Calculated properties

At the PBEsol level, 2H-LiNbS2 (remark: without LO-TO splitting) shows a highest optical phonon frequency at Γ of 469 cm⁻¹.
At the EAM (force field) level, cubic NiCu2Pt (#216) (remark: doubtful: the cell is unstable against strain in DFT) shows a C11 of 151.6 GPa, a C12 of 156.6 GPa and a C44 of 97.87 GPa.
At the rSCAN level, GaAs (+2.4% uniaxial strain parallel to [110]) shows a strain-induced change in total energy of 4.795 meV/atom and an axial stress under uniaxial loading (tensile positive) of 2.760 GPa.
At the EAM (force field) level, CsCl-type CoAl (at 12 GPa) shows an atomic volume of 10.2 Å³/atom.
At the PET-OMat-S (machine-learned potential) level, trigonal GaAl2P2Sb (#156) (+2% uniaxial strain parallel to [0001]) shows a strain-induced change in total energy of 3.577 meV/atom and an axial stress under uniaxial loading (tensile positive) of 2.413 GPa.
According to PBEsol, tetragonal RhCuAl2 (#123) has an atomic volume of 13.0 Å³/atom.
At the LDA level, rhombohedral GaAlO3 (#160) (biaxial ε∥ = +0.5%, (0001) plane) (remark: doubtful: it relaxed to a cell whose proportions differ from the given one's by over 8%) shows a mh* (harmonic average over directions) of 0.750 m_0, a strain-induced change in total energy of 0.576 meV/atom and an average in-plane normal stress (+ tensile, − compressive) of 2.381 GPa.
According to PBEsol, trigonal W2NbCN2 (#156) has a mean density of states in a window of roughly ±0.2 eV centred on EF of 0.319 states/eV per atom, a G_VRH of 221.7 GPa, a VRH Young's modulus of 555.5 GPa, a C11 of 666.3 GPa, a C12 of 194.9 GPa and a C13 of 222.2 GPa.